DFT results

1. Cd2PdY3 (space group P-3m1): DFT (r2SCAN) density 6.792 g/cm³, mean distance to the nearest neighbour 3.115 Å, lattice constant a 5.143 Å, lattice constant c 6.382 Å, mean distance from the Pd site to its 8 nearest neighbours 3.134 Å
2. Co6WTa (space group I4mm): DFT (r2SCAN) density 12.94 g/cm³, mean distance to the nearest neighbour 2.496 Å, lattice constant a 3.585 Å, lattice constant c 14.35 Å, mean distance from the W site to its 12 nearest neighbours 2.515 Å
3. CdAg2Cl4 (space group C2/m): DFT (PBEsol) density 4.721 g/cm³, mean distance to the nearest neighbour 2.490 Å, lattice constant a 12.08 Å, lattice constant b 3.982 Å, lattice constant c 7.110 Å, β of the conventional cell 104.8 °
4. V2NaS2O (space group P4/mmm): DFT (r2SCAN) density 3.311 g/cm³, mean distance to the nearest neighbour 2.366 Å, lattice constant a 3.905 Å, lattice constant c 6.742 Å, mean distance from the Na site to its 22 nearest neighbours 3.623 Å
5. VMgPO6 (space group Cm): hybrid DFT (HSE06) density 3.076 g/cm³, mean distance to the nearest neighbour 1.639 Å, lattice constant a 9.828 Å, lattice constant b 3.525 Å, lattice constant c 6.407 Å, β of the conventional cell 100.4 °
6. K2CaTiSe4 (space group P-1), P-1 order: DFT (r2SCAN) density 3.733 g/cm³, mean distance to the nearest neighbour 2.777 Å, lattice constant a 8.207 Å, lattice constant b 8.876 Å, lattice constant c 10.59 Å
7. cubic copper(II) hexafluorozirconate: r2SCAN+D3(BJ) density 3.473 g/cm³, mean distance to the nearest neighbour 1.996 Å, lattice constant a 8.011 Å, shortest distance from Cu to another atom 1.994 Å
8. DyBaO6I (space group P312): DFT (PBEsol) density 5.792 g/cm³, mean distance to the nearest neighbour 2.033 Å, lattice constant a 5.629 Å, lattice constant c 5.461 Å, mean distance from the Dy site to its 6 nearest neighbours 2.246 Å